Within DD-PBE0 on HSE06 geometries, an oxygen–lithium defect pair (O_N–Li_Ga) in α-GaN (charge 0, spin 1/2, about Cs symmetry, nucleus: Ga with 4 N at 1.92 to 1.96 Å, 1.94 Å from the atom with the most spin, mean of 2 alike) is found to have an e²qQ/h for ⁶⁹Ga of 15.3 MHz and a Voronoi atomic spin population ρ of -0.006 electrons.
Within r²SCAN, a hydrogen–sulfur defect pair (H_i–S_O) in monoclinic HfO2 (on the O site with 3 Hf neighbours at a mean 2.08 Å, net spin 1 μB at charge 0 and 0 μB at charge -1) (remark: one charge is never the lowest (negative U); the host also self-traps holes; such energies were too low in their lab check) is found to have a classical (Franck-Condon) emission energy for radiative hole capture at charge -1 of 0.73 eV and an E_abs for hole photoemission to the valence band from q = 0 (vertical) of 3.84 eV.
Within rev-vdW-DF2, the band of the twist of CH2 bonded to C and three Ru (mixed with the rock of CH3 bonded to C; 2 modes per cell) at the reacting site after the step ZnEt* → Zn* + Et* (earlier: ZnEt2 dissociates at its bond to Et) on adsorbate-free Ru(0001) (1.0 nm² cell) (remark: not checked against measurements; the product may have lower forms) is found to have an integrated IR absorption intensity per cell, polarised along the surface normal of 0.0 km/mol.
Within r²SCAN, anatase TiO2 (I41/amd) doped with F on 3.12% of the O sites (1.8×10²¹ cm⁻³) (periodic array of neutral dopants, at the undoped r2SCAN lattice, no spin-orbit coupling) (remark: the same calculation in HSE06 missed its lab check) is found to have a m_opt,∥c (undoped host, RBA, matched electron concentration) of 13.7 mₑ and an in-plane (⊥ c) electron optical mass for the rigid-band host at equal carrier concentration of 0.760 mₑ.